[r2SCAN+rVV10] hexagonal Ni2AsTe2 (P63/mmc): bulk modulus K = 44 GPa
[DFT-r2SCAN] stannite InZn2CuS4 (I-42m): mass density = 4.46 g/cc, decomposition energy (negative if stable) = 5 meV/atom, E_coh per atom = 3.43 eV/atom
[r2SCAN+rVV10] rhombohedral CrRbSe2 (R3m): mass density = 5.02 g/cc, decomposition energy (negative if stable) = 5 meV/atom, E_coh per atom = 3.59 eV/atom
[DFT-r2SCAN] rhombohedral Cu3Ir (R-3m): Wulff-averaged surface energy = 1.873 J m-2, ECS flatness = 1, crystal elongation from the Wulff construction = 1, degree of sphericity of the equilibrium crystal habit = 0.93, ΔE_f (5 nm particle) = 0.241 eV/atom
[DFT-r2SCAN] La2MnSb4 (P-4m2): net magnetic moment μ = 0.65 μ_B/atom
[DFT-r2SCAN] tetragonal Cu4Zr3Si6 (I4/mmm): calculated E_gap = 0.00 eV
[DFT-r2SCAN] tetragonal In4Ag8Sr (3 2 1) (I4/mmm) (remark: perhaps lowered by a distortion): surface energy γ = 0.66 J m-2
[DFT-HSE06] orthorhombic LaTeI (Pmmn): E_f = -1.78 eV/atom
[DFT-r2SCAN] RbHgAs (P63/mmc): V/N = 32.3 Å³ per atom
[DFT-r2SCAN] rhombohedral Sr6CdZrB6O18 (R-3): net magnetic moment μ = 0.00 μ_B/atom
[the study of a defect (r2SCAN+rVV10, against HSE06's band edges)] hexagonal ordered W0.25Mo0.75Se2 (P-6m2), niobium on the tungsten site (Nb_W): energy of formation of the defect with the Fermi energy at the gap centre, in the growth limit that favours it = -0.26 eV
[G0W0@r2SCAN] Ag2SnTe2Se (Cmc21): calculated G0W0 band gap = 0.37 eV
[DFT-HSE06] AuThN (P4/nmm): calculated E_gap = 0.00 eV
[DFT-r2SCAN] rhombohedral Nb2Ti2C3 (R-3m): V/N = 11.8 Å³ per atom
[the study of a defect (r2SCAN, against HSE06's band edges)] orthorhombic Ti2CaO5 (Pmmn), lead on the calcium site (Pb_Ca): energy of formation of the defect with the Fermi energy at the gap centre, in the growth limit that favours it = 0.24 eV
[DFT-r2SCAN] tetragonal Ir2Zr2Ca (I4/mmm): mass density = 10.11 g/cc, decomposition energy (negative if stable) = 166 meV/atom, E_coh per atom = 6.14 eV/atom, D(E_F) = 0.64 per eV per atom